First-principles data

compound; symmetry; functional; Weiss constant θ [K]
Mn5CrO8; C2/m; r2SCAN meta-GGA; -311